First-principles data

r2SCAN on HSE06 geometries run on hafnium oxide in #29, Ti-Sc pair (Ti(Hf)–Sc(Hf)), charge 0, spin 1/2, about C1 symmetry, nucleus: O with 3 Hf at 2.13 to 2.21 Å and 1 Ti at 2.28 Å, 2.61 Å from the atom with the most spin (remark: a lower, rearranged state exists; the electron may be partly the host's own; in a test radical the isotropic part was over 25% off the all-electron value) finished: isotropic ¹⁷O hyperfine coupling a = -9.21 MHz, axial ¹⁷O hyperfine coupling b (A∥ = a + 2b) = -7.04 MHz
hybrid DFT (HSE06) run on alpha-alumina, Ga-Cl pair (Ga(Al)–Cl(O)), charge 0, spin 1/2, about C1 symmetry, nucleus: O with 3 Al at 1.81 to 1.91 Å, 2.47 Å from the atom with the most spin (remark: this charge is never the stable one) finished: isotropic ¹⁷O hyperfine coupling a = -17.2 MHz, axial ¹⁷O hyperfine coupling b (A∥ = a + 2b) = -3.05 MHz, net spin on the atom (in its Voronoi cell) = 0.023 electrons, net s spin on the atom (in its PAW sphere) = 0.002 electrons, net p spin on the atom (in its PAW sphere) = 0.013 electrons